Simulation summary

MgAuF3 in Pm-3m, on the lattice of MgHgF3 / LDA (VWN) / density of states within about 0.2 eV of the Fermi level: 0.805 states/eV per atom
Ni3SnPbS2 in R-3m, no. 166, biaxially strained by +3% in the (0001) plane, cell otherwise fixed / PBE / density of states within about 0.2 eV of the Fermi level: 0.486 states/eV per atom / energy relative to the unstrained cell: 13.04 meV/atom / mean in-plane stress, positive in tension: 3.686 GPa
CrHI in P6_3/mmc, no. 194 / PBE / density of states within about 0.2 eV of the Fermi level: 0.262 states/eV per atom / spin polarisation near the Fermi level: 100 % / largest spin moment on one atom: 3.414 μB
Sc6GaC2Bi in P4/mmm, no. 123 / LDA / density of states within about 0.2 eV of the Fermi level: 0.471 states/eV per atom